r²SCAN gives Mn transport along the Σ9 (114) symmetric [1-10]-tilt grain boundary in face-centered cubic Cu (remark: this method missed its lab check) an activation enthalpy of diffusion in the [1-10] direction, including any defect formation enthalpy of 1.57 eV and an activation enthalpy of diffusion in the [22-1] direction, including any defect formation enthalpy of 1.80 eV.
DD-PBE0 on HSE06 geometries gives Zn on Al's site next to a vacancy of N in wurtzite AlN (P63mc) (charge -1, spin 1/2, about Cs symmetry, nucleus: Al with 4 N at 1.87 to 1.90 Å, 5.9 Å from the atom with the most spin, mean of 2 alike) an e²qQ/h of ²⁷Al of 2.57 MHz and a net spin within the atom's Voronoi cell of 0.007 electrons.
r2SCAN+rVV10 + harmonic transition-state theory on rescaled r2SCAN geometries and vibrations gives oxygen diffusing interstitially in cubic TiC (Fm-3m) (lowest-energy state has O occupying a C site with that C displaced, partial pressures of H2O and H2 both 1 bar, assuming dilute solution and no compound) (remark: not checked against measurements; a lower path may have been missed) a base-10 logarithm of the permeability in atoms per meter per second at 100 °C of -52.7, a base-10 logarithm of the permeability in atoms per meter per second at 400 °C of -20.3 and a base-10 logarithm of the permeability in atoms per meter per second at 800 °C of -5.2.
optB86b-vdW on r2SCAN geometries gives beryllium impurity atoms dissolved in cubic Mo3Si (Pm-3n) (element-rich limits at μi = μi(pure element) or where a vacancy formation energy reaches zero, other compounds neglected) (remark: the same calculation in r2SCAN missed its lab check; this route is in doubt) an activation energy for Mo-vacancy-mediated diffusion at equilibrium under Mo-rich conditions, referenced to the most stable site of 5.24 eV and an activation energy for Mo-vacancy-mediated diffusion at equilibrium under Si-rich conditions, referenced to the most stable site of 3.20 eV.
r2SCAN + harmonic transition-state theory gives hydrogen diffusing interstitially in hexagonal NbB2 (P6/mmm) (tunnelling ignored, direction of most rapid transport, along the (001) planes, exposed to 1 bar of H2 gas, dilute limit assumed, formation of compounds disregarded) (remark: not checked against measurements; the real crystal is probably full of vacancies, unlike this ideal one) a base-10 logarithm of the permeability in atoms per meter per second at 100 °C of -18.8, a base-10 logarithm of the permeability in atoms per meter per second at 400 °C of -2.0 and a base-10 logarithm of the permeability in atoms per meter per second at 800 °C of 5.8.
r2SCAN+rVV10 gives the band of the antisymmetric deformation of CH3 bonded to C (2 modes per cell) at the reacting site before the step O-H* + O-ZnEt* → (O)2Zn* + C2H6 (earlier: ZnEt2 binds at O-H and loses Et as C2H6) on a-InGaZnO4 (6.9 OH/nm²) (1.2 nm² per periodic cell) (remark: such values missed their lab check in r2SCAN+rVV10; one small patch, and a learned potential made the glass) a harmonic band position averaged over modes with intensities as weights of 1487 cm^-1 and a harmonic wavenumber after deuteration (H → D) of 1071 cm^-1.
r2SCAN+rVV10 predicts that the band of the bend of OH bonded to Si (mixed with the Si-O stretch of OH bonded to Si; motion of the slab's own bonds; 2 modes per cell) at the reacting site before the step O-H* + Mo(NtBu)2(NMe2)2 → O-Mo(NtBu)2(NMe2)* + HNMe2 on low-cristobalite SiO2(101) (single-silanol coverage: 4.9 nm⁻²) (1.6 nm² per periodic cell) (remark: such values missed their lab check in r2SCAN+rVV10) has a harmonic band position averaged over modes with intensities as weights of 984 cm^-1.
HSE06 ΔSCF predicts that a Hf atom (bonded to 5 O at 1.95 to 2.12 Å; 2.1 Å from the defect's centre; 1.7 Å into the monoclinic HfO2 from the interface) at an O vacancy (charge +2; 0.8 Å into the monoclinic HfO2 from the interface) in a stack of amorphous SiO2 with a monoclinic HfO2(001) overlayer (remark: atoms' shifts narrowly missed their lab check; one small model of the interface; the frozen core made Hf's shifts 21% too large in test molecules; not converged with the cell's size) has a shift in the hafnium 4f binding energy from its average in the interior of the monoclinic HfO2 in the structure without the defect of 1.21 eV.
PBE0-D3(BJ)/SMD//B3LYP-D4 with no outer waters gives the aqueous equilibrium [Ce(H2O)8]³⁺ + NCS⁻ ⇌ [Ce(NCS)(H2O)7]²⁺ + H2O (ligand, in any protonation state: thiocyanate) (remark: the same calculation in ωB97M-V/SMD missed its lab check; the method's mean absolute error on like measurements is 10.0 log units) a log10 of the association constant at 25 °C of 4.2.
r2SCAN+rVV10//rev-vdW-DF2 gives the reaction COOH* → CO* + OH* on Si-terminated HfSi(210) (axes b < c < a) (remark: not checked against measurements) an energy of reaction with all species adsorbed separately of -1.01 eV.
rev-vdW-DF2 gives the band of the in-plane vibration of H bonded to three Rh (the higher in wavenumber of 2 such; one mode per cell) at the reacting site after the step H2O → OH* + H* (H2O dissociates at a bond to H) on adsorbate-free Rh(111) (1.0 nm² per periodic cell) (remark: not checked against measurements; the product may have lower forms) an IR intensity per cell with the field normal to the surface of 0.0 km/mol.
r²SCAN predicts that an O atom (bonded to 4 Ga; 2.98 Å from the defect) at interstitial H (charge -1; as H on metal; nearest metals Ga at 1.5 Å, Ga at 2.6 Å, Ga at 2.6 Å, Ga at 2.7 Å and Ga at 3.4 Å) in Ga2O3 in the amorphous state (remark: such values missed their lab check; a learned potential made the glass; usually not the lowest form at this charge) has a ¹⁷O quadrupole coupling constant (C_Q) of -2.37 MHz and an asymmetry ηQ of the quadrupole coupling tensor of 0.19.
RPBE gives an ordered alloy with Si substituting for 1 of 8 Ti atoms in TiN (Fm-3m) (neutral Ti7SiN8 cell of symmetry Fm-3m, in tension along [100], other stresses relaxed) a true tensile stress at 10.6% strain of 26.3 GPa, a true tensile stress at 11.2% strain of 26.0 GPa and a true tensile stress at 12.5% strain of 24.7 GPa.
r²SCAN gives an O atom (bonded to 2 Ga and 1 Zn at 1.82 to 1.92 Å) in amorphous Ga-Zn mixed oxide with a molar Ga-to-Zn ratio of 2:1 (melt-quench model no. 7, without defects) (remark: such values missed their lab check; a learned potential made the glass) a ¹⁷O quadrupole coupling constant (C_Q) of 5.01 MHz and an asymmetry ηQ of the quadrupole coupling tensor of 0.36.
(RPA+rSE)@PBEsol//r2SCAN+rVV10 predicts that the reaction H2S(g) → S(surface) + H2(g) on initially bare Ge(100), with buckled dimers (p(2×2)), after adsorbing 3.1 S per nm² (1.28 nm² cell) (remark: r2SCAN+rVV10 missed its lab check on metals; a rebuilt layer, which a real surface needn't reach) has an integral reaction energy at this coverage, averaged from zero coverage of -1.09 eV.
r2SCAN ΔSCF on r2SCAN+rVV10 geometries predicts that an S atom (bonded to 6 F) of intact adsorbed SF6 on pristine (-111) facet of m-ZrO2 (coverage 0.75 × 10¹⁴ cm⁻²) (remark: not checked against measurements; functionals disagree widely) has a S 2p3/2 XPS shift due to initial-state effects, relative to S with 6 bonded F neighbors in SF6 vapor of 0.75 eV.
r²SCAN gives an O atom (bonded to 1 Ga and 3 Zn at 1.88 to 2.08 Å) in amorphous indium gallium zinc oxide with an atomic ratio of In:Ga:Zn = 1:1:2 (melt-quench model no. 7, without defects) (remark: such values missed their lab check; a learned potential made the glass) a ¹⁷O quadrupole coupling constant (C_Q) of -2.96 MHz and an asymmetry ηQ of the quadrupole coupling tensor of 0.72.
binary-encounter-Bethe (BEB) theory on G0W0 levels//ωB97X-D3(BJ) gives gaseous TeMe(SiH3) (name: methyl(silyl)tellurium) (remark: not checked against measurements) a 10 eV total electron ionisation (EI) cross-section of 0.676 Å², a 12 eV total electron ionisation (EI) cross-section of 1.77 Å², a 15 eV total electron ionisation (EI) cross-section of 3.86 Å², a 20 eV total electron ionisation (EI) cross-section of 7.30 Å², a 30 eV total electron ionisation (EI) cross-section of 11.5 Å² and a 50 eV total electron ionisation (EI) cross-section of 13.8 Å².
r²SCAN gives an In atom (bonded to 5 O; to 6 O without the defect; 2.65 Å from the defect) at an O vacancy (charge +2; the missing O was bonded to 2 In and 1 Ga; nearest metals Ga at 2.6 Å, In at 2.6 Å, In at 2.8 Å, In at 3.2 Å and In at 3.4 Å) in amorphous In-Ga oxide (In:Ga = 2:1) (remark: such values missed their lab check, which had only other elements; a learned potential made the glass; includes a lasting rearrangement of the glass) a quadrupole coupling constant C_Q of ¹¹⁵In of 265 MHz and an asymmetry ηQ of the quadrupole coupling tensor of 0.67.
DD-RSH-CAM predicts that an Er_Zn center in tetragonal ordered Mg0.5Zn0.5Se (P-4m2) (chemically ordered alloy) (remark: the carriers may be the host's own; this method missed its lab check; 4f levels left out) has a (+/−) charge transition level above the VBM of 3.60 eV and a (+/−) charge transition level below the CBM of 0.15 eV.
transition-state theory on r2SCAN+rVV10 predicts that Zn_1 on Ru(0001) (remark: this method missed its lab check on barriers; the program warned about an electronic state; only a scale, as the barrier is under 3 kT) has an adatom hop rate per path along the easy diffusion direction at 250 °C of 2e+11 s⁻¹ and an adatom hop rate per path along the easy diffusion direction at 400 °C of 3.3e+11 s⁻¹.
optB88-vdW//rev-vdW-DF2 predicts that the reaction Pt(CH3)2(CO)2(g) + chd(g) → Pt(s) + C6H6(g) + 2 CO(g) + 2 CH4(g) (chd: 1,3-cyclohexadiene) (remark: this method missed its lab check, putting depositions too far uphill) has a reaction energy (electronic) of -1.03 eV, a Gibbs reaction energy at 200 °C, all gases at 1 bar each of -2.91 eV, a Gibbs reaction energy at 300 °C, all gases at 1 bar each of -3.27 eV and a Gibbs reaction energy at 400 °C, all gases at 1 bar each of -3.61 eV.
r2SCAN on r2SCAN+rVV10 geometries predicts that a Si atom (in a molecule with no bond to the surface; bonded to 2 H and 2 N) of intact adsorbed SiH2(NEt2)2 on β-Si3N4(0001) surface with 6.0 NH2 and 6.0 NH groups per nm² (coverage 0.67 × 10¹⁴ cm⁻²) has a Si Bader charge (ground state) of 2.86 e, a Bader charge of Si with the core hole (hole charge included) of 2.44 e and an adsorbate's uptake of Bader electrons in response to core ionisation (overstates the charge transfer) of 0.06.
HSE06-D3(BJ) on r2SCAN+rVV10 geometries gives a bilayer of BiTeCl (Cl-Bi-Te from the bottom) on BiTeCl (Te-Bi-Cl from the bottom) in AbC AcB stacking (stacking notation starts at the bottom, capitals mark anions) (remark: not checked against measurements) a potential step (top vacuum minus bottom vacuum) of -61.6 mV.